Hf2InN [R3m, rhombohedral] by LDA (VWN) -> density of states within about 0.2 eV of the Fermi energy 0.374 states/eV per atom, mean Fermi velocity ⟨vF⟩ 4.671 10⁵ m/s
Al3PSb2 [Imm2, orthorhombic], +1.5% biaxial strain in the (001) plane by GGA-PBEsol (remark: without LO-TO splitting) -> highest optical phonon frequency at Γ 404 cm-1
PtCuNi2 [P4/mmm, tetragonal] by r²SCAN -> V/N 12 A^3/atom
La2B3C [Imm2, orthorhombic] by HSE -> V/N 13 A^3/atom
Sr2PdAuN [P4/mmm, tetragonal] by HSE -> bulk elastic modulus 63 GPa
YInS2 [R-3m], on the lattice of ScInS2 by optB88-vdW (remark: without LO-TO splitting) -> highest optical phonon frequency at Γ 291 cm-1
Rb2NaBaF6 [Fm-3m, cubic] by GGA-PBEsol (remark: without LO-TO splitting) -> highest optical phonon frequency at Γ 373 cm-1
AgBaIrH6 [F-43m] by PBEsol+D3(BJ)-ATM -> formation energy from the elements -0.3 eV atom⁻¹
Ga2S2Te [I41md, tetragonal], +3% uniaxial strain along [100], other dimensions held by HSE03 -> computed Eg^dir 2.773 eV
BaGa2O4 [P6322, hexagonal] by r2SCANh+SOC -> computed Eg^dir 4.532 eV
LaY4Au [P4/mmm, tetragonal] by GGA-PBEsol -> ρ 6.662 g cm⁻³, mean distance to the closest neighbouring atom 3.303 angstrom, lattice constant a 3.601 angstrom, lattice parameter c 13.29 angstrom, Au-site bond length averaged over the 8 nearest neighbours 3.061 angstrom
zinc-blende BP [F-43m, cubic], -2.4% uniaxial strain along [001] by HSE -> ρ 3.043 g cm⁻³, mean distance to the closest neighbouring atom 1.949 angstrom, shortest bond length from P to its first coordination sphere 1.949 angstrom, d_max from P to its first coordination shell 1.949 angstrom, mean transverse strain ε_trans 0.460 % [expt.: unstrained BP (cubic, F-43m): density 2.97 g/cm³ (theoretical density)]
Y2Cl3I3 [P-6] by PET-MAD-S 1.6 (machine-learned potential) (remark: doubtful: it relaxed to a cell whose proportions differ from the given one's by over 8%) -> formation energy from the elements -2.2 eV atom⁻¹
MgZnHg2O4 [P-1] by GGA-PBEsol -> conduction-band effective mass 0.50 m0
Ba2Mn2FeCoP4 [C222, orthorhombic] by GGA-PBEsol -> density of states within about 0.2 eV of the Fermi energy 0.686 states/eV per atom
Ti4Ru3Al [P4/mmm] by HISS -> V/N 14 A^3/atom
Al2CN2O2 [P63/mmc] by r²SCAN -> εs 9
Sr3Fe2O5 [Immm, orthorhombic], at 2 GPa by SevenNet-l3i5 (machine-learned potential) (remark: without LO-TO splitting) -> highest optical phonon frequency at Γ 467 cm-1
HfIr2Zn [P4/mmm, tetragonal] by r²SCAN -> computed band gap 0.0 eV
CsInW2O8 [P-3m1, trigonal], -1% biaxial strain in the (10-10) plane by HSE -> computed Eg^dir 6.349 eV
KAgZn3O4 [Cm, monoclinic], +2.4% biaxial strain in the (010) plane, other dimensions held by GGA-PBEsol -> elastic strain energy 9.125 meV per atom, half-trace of the in-plane stress tensor (compression negative) 4.234 GPa
SrCaPd2O6 [Amm2, orthorhombic] by r²SCAN -> V/N 12 A^3/atom
Mg2LaZn2 [I4/mmm], -1% biaxial strain in the (110) plane by TM (remark: doubtful: the cell isn't fully relaxed) -> computed band gap 0.0 eV
ScPt2In [P4/mmm, tetragonal] by MS-PBEl -> V/N 18 A^3/atom
YScIn2N4 [R3m, rhombohedral], -3% uniaxial strain along [0001] by HSE -> computed Eg^dir 2.672 eV
MgCaS2 [R-3m, rhombohedral] by GGA-PBEsol -> lowest optical-branch frequency at the BZ center (negative for an imaginary mode) 174.9 cm-1, average lattice thermal conductivity at 300 K 11.23 W/m·K, in-plane (⊥ c) lattice thermal conductivity at 300 K 10.84 W/m·K, κL along the c axis at 300 K 12.02 W/m·K, average lattice thermal conductivity of the isotopically pure crystal at 300 K 11.71 W/m·K
BaCu2TiTe3Se [P1, triclinic] by GGA-PBEsol -> lowest optical-branch frequency at the BZ center (negative for an imaginary mode) 19.67 cm-1
TlScCdF6 [P312, trigonal] by GGA-PBEsol -> conduction-band effective mass 0.70 m0
Zn5HgO6 [C2/m, monoclinic] by PBEsol+D3(BJ) -> formation energy from the elements -1.2 eV atom⁻¹
Sr3La4O9 [R32, rhombohedral] by MACE-MPA-0 (machine-learned potential) -> elastic stiffness coefficient c44 22.93 GPa, νH 0.347, longitudinal sound velocity vl (polycrystalline) 4.965 km/s, transverse sound velocity vt of the polycrystalline aggregate 2.400 km/s, Debye temperature from elastic constants 301.5 K
CaRhSi5 [P4/mmm, tetragonal] by SevenNet-l3i5 (machine-learned potential) (remark: without LO-TO splitting) -> highest optical phonon frequency at Γ 346 cm-1
Co2FeSi [Fm-3m], -3.6% uniaxial strain along [001], other dimensions held by r²SCAN -> lowest optical-branch frequency at the BZ center (negative for an imaginary mode) 279.6 cm-1